Calculated properties

formula	symmetry	system	theory	remark	result
initially clean Si(100)-p(2×2) with buckled dimers after adsorption of 10.2 I atoms per nm²	-	1.18 nm² cell	HSE06//r2SCAN+rVV10	a rebuilt layer, which a real surface needn't reach; r2SCAN+rVV10 missed its lab check on level shifts	highest occupied level of the slab's upper half (relative to vacuum) -6.05 eV; lowest unoccupied level of the slab's upper half (relative to vacuum) -4.19 eV
bare Au(111) surface	-	ordered monolayer of the carboxylic acid C3H6O2 (R-COOH → RCOO* + ½ H2, R = ethyl), 3.92 molecules per nm², 2 per cell	BEEF-vdW on rev-vdW-DF2 geometries	this kind of calculation missed its lab check; such changes were mostly too negative; without the herringbone reconstruction	change in work function on coating -0.63 eV
H$_{2}$O$_{2}$(ads) → OOH(ads) + H(ads) on MeCp-covered Ir(111) (1.9 MeCp/nm²)	-	1.61 nm² cell	harmonic transition-state theory on RPBE//rev-vdW-DF2	any barrier to entering the layer is left out	log10 of the reaction probability per collision from the gas (300 °C, if the layer doesn't block it) -6.6
bare Pt(111) surface	-	ordered monolayer of the phosphonic acid C11H26NO3P (R-PO(OH)2 → RPO3H* + ½ H2, R = 11-aminoundecyl), 4.28 molecules per nm², 2 per cell	rev-vdW-DF2	this kind of calculation missed its lab check; such tilts were far too large	mean tilt of the tails from the surface normal 39.5 degrees
ordered Mg$_{0.25}$Zn$_{0.75}$Se	P$\bar{4}$3m, cubic	Ni$_\text{Mg}$ defect, an ordered alloy	HSE	this method missed its lab check on levels	zero phonon line (hole capture at charge -1) 2.00 eV; relaxation energy (hole capture at charge -1) 0.24 eV; mean phonon energy (hole capture at charge -1) 22 meV; lower bound on the Huang Rhys factor (hole capture at charge -1) 11.0; classical barrier to nonradiative capture (hole capture at charge -1) 3.23 eV; emission peak if radiative (hole capture at charge -1) 1.76 eV
bare monoclinic ZrO2(-111)	-	intact adsorbed GaEt3, coverage 0.75 per nm²	r2SCAN on r2SCAN+rVV10 geometries	-	shift of the vacuum level by the adsorbate (relative to the adsorbate-free surface) 0.03 eV
reaction Rh(EtCp)(cod)* → Rh(cyclo[C(CHCH3)CHCHCHCH])(cod)* + H* on Rh(211) precovered with 7.9 NH per nm²	-	1.78 nm² cell, cod: 1,5-cyclooctadiene	optB88-vdW//rev-vdW-DF2	the same calculation in rev-vdW-DF2 missed its lab check on clean surfaces' barriers	activation barrier from the adsorbed reactant 0.84 eV
H atom transfer from adsorbed CH$_{3}$C(CH$_{3}$)NCHCHN to the Al-terminated NiAl(100) surface, leaving CH$_{3}$C(CH$_{2}$)NCHCHN*	-	-	RPBE//rev-vdW-DF2	not checked against measurements	reaction energy (each species adsorbed separately) -0.37 eV
alpha-aluminium oxide	-	Cr$_\text{Al}$ defect, charge +1, spin 1, about C1 symmetry, nucleus: Al with 6 O at 1.83 to 2.02 Å, 2.83 Å from the atom with the most spin	HSE	the isotropic part lacks core polarization	isotropic ²⁷Al hyperfine coupling a 3.21 MHz; axial ²⁷Al hyperfine coupling b (A∥ = a + 2b) 0.93 MHz
missing O atom with N added, near the boundary of amorphous Al$_{2}$O$_{3}$ on amorphous InGaZn$_{4}$O$_{7}$	-	0.2 Å into the amorphous Al2O3 from interface 1	HISS	one site in one model; a nearby site is lower; a lower state of another sort isn't counted; a lower structure may be missing; the passivant doesn't stay bonded at the defect; includes a wider rearrangement of the stack; an unsure charge correction; not checked against measurements	binding energy (positive if bound) relative to a free N atom (Fermi level at the VBM of amorphous InGaZn4O7) 6.48 eV
adsorbate-free β-Ga$_{2}$O$_{3}$(010)	-	surface O atom (bonded to 2 Ga, and to Hf of the adsorbate; 0.1 Å below the adsorbate-free surface's top heavy atom) beside the adsorbed product of the step Hf(NMe2)4 → Hf(NMe2)3* + NMe2*, coverage 0.73 per nm²	r2SCAN on r2SCAN+rVV10 geometries	the surface is metastable, as it has a lower form; the product may have lower forms	Bader charge of O (ground state) -1.31 e; Bader charge of O (with the core hole, counting its charge) -0.80 e
a shorted capacitor of wurtzite Ga0.67Sc0.33N (0001) between C-ended TaC(111) electrodes	-	8 cation planes thick, ordered alloy with zigzag chains of the rarer cation, rock-salt TaC strained to fit the film, abrupt single-domain model	r2SCAN+rVV10	not checked against measurements	out-of-plane electric field in the film (negative if it opposes the polarization) 1.8 MV/cm
Ge(110), with one H on each top Ge atom	-	etch step (*Ge)(*GeH)GeH2 + H(g) → (*GeH)GeH3 + *Ge• (H• breaking the Ge-Ge back bond; once the site has reacted with 1 H2), 1.36 nm² cell	HSE06-D3(BJ)//r2SCAN+rVV10	not checked against measurements	reaction energy (from the separated reactants to the product) -1.33 eV
silicon interfacial diffusion at the coincidence-lattice interface of Mo(110) against Ti-terminated TiN(111)	-	matched at 14:13 surface cells, rotated by 0.8°, TiN strained by 0.2% and -2.7%	r²SCAN	this method missed its lab check; an idealized interface	activation energy including any defect formation (along [-111]) 3.98 eV; activation energy including any defect formation (along [1-12]) 3.98 eV
gaseous NiF(dmamp)	-	name: (1-dimethylamino-2-methyl-2-propoxo)fluoronickel	G0W0@ωB97X-D3(BJ)//ωB97X-D3(BJ)	not checked against measurements	binding energy of occupied level 19 (counted from the highest, with levels of like energy grouped) 13.1 eV; binding energy of occupied level 20 (counted from the highest, with levels of like energy grouped) 13.2 eV; binding energy of occupied level 21 (counted from the highest, with levels of like energy grouped) 13.2 eV; binding energy of occupied level 22 (counted from the highest, with levels of like energy grouped) 13.7 eV; binding energy of occupied level 23 (counted from the highest, with levels of like energy grouped) 13.8 eV; binding energy of occupied level 24 (counted from the highest, with levels of like energy grouped) 13.9 eV
Al(C2H5)3 adsorbed on Al-terminated γ-TiAl(110) precovered with 6.6 I per nm²	-	1.37 nm² cell	optB88-vdW//rev-vdW-DF2	the same calculation in rev-vdW-DF2 missed its lab check on clean surfaces; the surface itself rearranges; an adsorbed state may be short-lived; it may split as it lands; may include a further rebuilding of the surface; it binds differently on the clean surface	change in adsorption energy from the clean surface (positive if weaker) 0.21 eV
free-standing (001) slab of monoclinic (P21/c) ZrO$_{2}$ with 6 cation layers	-	2×1 cell, bare, doped with 1 Ba for Zr and 1 O vacancy per 54 Å² cell, dopants in the outermost cation layer	r2SCAN+rVV10	not checked against measurements	solution energy (taking up rock-salt BaO and giving off monoclinic ZrO2) -1.544 eV per Ba; change on doping in the vacuum-level step (face near the dopants minus far face) -2.23 eV
clean W(110) surface	-	C atom (bonded to H and 2 C, and to W of the surface; one of 2 alike) of intact adsorbed benzotriazole, coverage 0.88 per nm²	RPBE ΔSCF on r2SCAN+rVV10 geometries	not checked against measurements	core-level C 1s binding-energy shift (relative to C bonded to H and 2 C in gaseous benzotriazole, a mean over 2 such atoms, after adding the adsorbate-free surface's work function) -1.77 eV
alpha-gallium(III) nitride	-	Fe$_\text{Ga}$–Sn$_\text{Ga}$ complex, net spin 5 μB at charge +1 and 4 μB at charge 0, in a metastable form at charge 0	DD-r2SCAN	such barriers missed their lab check, and real ones can be far lower	classical capture barrier from the configuration-coordinate curves (electron capture at charge +1) 0.16 eV; Marcus capture barrier (electron capture at charge +1) 0.13 eV; classical capture barrier from the configuration-coordinate curves (hole capture at charge 0) 1.83 eV; Marcus capture barrier (hole capture at charge 0) 1.88 eV
SiO$_{2}$ layer on Si$_{0.5}$Ge$_{0.5}$(001) strained to match silicon in-plane	-	Si dangling bond (backed by two Si and one Ge, a centre of the Pb family) near the interface, 0.9 Å into the Si0.5Ge0.5 from interface 1, total charge 0, reaction: Si• + HF → Si-F + H	LC-ωPBE	one path at one site in one model; the released atom ends up bonded, not free; an end point may not be fully relaxed; the path dips below its end; not checked against measurements	energy of the final state relative to the neutral dangling bond alone and HF in the gas -0.13 eV
a-In-Zn-O (cation ratio In:Zn = 1:3)	-	O atom (bonded to 4 Zn; 3.66 Å from the defect) at interstitial H (charge +1; as a hydroxyl; nearest metals Zn at 2.4 Å, Zn at 2.4 Å, Zn at 2.6 Å, In at 2.6 Å and In at 2.9 Å)	LAK on r2SCAN geometries	such values missed their lab check; a learned potential made the glass	quadrupole coupling C_Q of ¹⁷O -2.12 MHz
amorphous In-Ga-Zn-O (In:Ga:Zn = 5:1:3)	-	O atom (bonded to 2 In and 2 Zn at 1.91 to 2.23 Å) (the higher in coupling of 2 such), defect-free, quenched sample 5	LAK on r2SCAN geometries	such values missed their lab check; a learned potential made the glass	quadrupole coupling C_Q of ¹⁷O 0.93 MHz
amorphous In-Ga-Zn-O (In:Ga:Zn = 3:2:1)	-	102 O atoms, defect-free, quenched sample 3	r²SCAN	not checked against measurements; a learned potential made the glass	standard deviation over atoms of the initial-state O 1s shift 0.31 eV; lowest initial-state O 1s binding-energy shift (relative to their mean) -0.72 eV; highest initial-state O 1s binding-energy shift (relative to their mean) 0.74 eV
wurtzite AlN	P63mc	Hf on Al's site next to Y on Al's site, charge 0, spin 1/2, about C1 symmetry, nucleus: Al with 4 N at 1.87 to 1.89 Å, 3.18 Å from the atom with the most spin	HSE	-	quadrupole coupling eQVzz/h of ²⁷Al 1.71 MHz; field-gradient asymmetry η 0.45; net spin on the atom (in its Voronoi cell) 0.006 electrons; net s spin on the atom (in its PAW sphere) 0.002 electrons; net p spin on the atom (in its PAW sphere) 0.002 electrons
Ru (ruthenium metal)	P6$_{3}$/mmc, hexagonal	ordered alloy formed by replacing 1 out of every 16 Ru atoms with Zr, neutral Ru15Zr cell of symmetry P-6m2, in tension along [0001], other stresses relaxed	GGA-PBEsol	-	true tensile stress (at 15% tensile strain) 35.3 GPa; true tensile stress (at 17.5% tensile strain) 34.2 GPa
elemental Ni in bulk form	Fm-3m	etch reaction Ni(s) + CH3COOH(g) → Ni(CH3COO)(g) + 0.5 H2(g)	r2SCAN+rVV10	-	overall reaction energy per atom removed 3.32 eV
copper (111) (clean starting surface, added oxygen coverage 9.1 nm⁻²)	-	recoil ejection of O from the surface, kick along the outward normal to the O atom, which has 4 O-Cu bonds to the surface and lies 1.45 Å below the highest atom, 0.66 nm² cell at 0 K	r2SCAN molecular dynamics	this method missed its lab check on differences between elements' cohesive energies; from the kinematics of one elastic head-on hit from behind, so not a sputtering threshold	minimum He ion energy to give the threshold recoil 11.1 eV; minimum Ne ion energy to give the threshold recoil 7.22 eV; minimum Ar ion energy to give the threshold recoil 8.72 eV; minimum Kr ion energy to give the threshold recoil 13.2 eV; minimum Xe ion energy to give the threshold recoil 18.4 eV; minimum electron energy to give the threshold recoil 49.5 keV
TiSi (titanium monosilicide)	Pnma, orthorhombic	B$_\text{i}$–V$_\text{Ti}$ complex	LAK + defect scattering theory	not checked against measurements; only the initial slope, as a whole at.% may add far less; only metastable, as the same atoms are lower as a pair	residual resistivity in the dilute limit (averaged over directions) 59.4 μΩ cm per at.%
hydrogenated amorphous silicon carbide (SiC:H) with 42% H (modelled as Si40C44H60)	-	reaction Si-H + CH3OH → Si-OCH3 + H2 of one molecule with one Si-H bond, at one 1.5 Å bond picked for a low transition state and for a low product, with the attacked Si bonded to 1 H and 3 C, and the leaving H to 1 Si	r2SCAN on r2SCAN+rVV10 geometries	the same calculation in r2SCAN+rVV10 missed its lab check on reaction energies; the glass is a bond-switching model	reaction energy (from the free gas and the empty glass, with the by-product removed to the gas, negative if favourable) -0.78 eV
gaseous SbMe2(NHMe)	-	name: dimethyl(methylamido)antimony	binary-encounter-Bethe (BEB) theory on Hartree-Fock orbitals with an ωB97M-V threshold	this method missed its lab check	peak total electron-impact ionization cross section 16.0 Å²
α-cristobalite SiO2(101) with 4.9 single silanols per nm²	-	band of the C-C stretch of CH bonded to two C and Ir (mixed with the scissor of CH2 bonded to two C; bend of CH bonded to two C and Ir; one mode per cell) at the reacting site after the step O-H* + Ir(MeCp)(chd) → O-Ir(chd)* + MeCpH (chd = 1,3-cyclohexadiene), 1.6 nm² cell	r2SCAN+rVV10	the product may have lower forms	mean length of the stretching bonds 1.422 Å; Cartesian force constant between the bond's two atoms (along the bond) 30.2 eV/Å²; share of the named motion in the band 49 %
atomic N adsorbed on fluorinated anatase TiO2(001), with 4.7 terminal F per nm²	-	coverage 0.78 per nm²	HSE06-D3//r2SCAN+rVV10	not checked against measurements; the real surface's reconstruction is left out; a bond of the surface opens	adsorption energy (negative if bound) -1.75 eV; adsorption energy (against half a free N2 molecule) 3.16 eV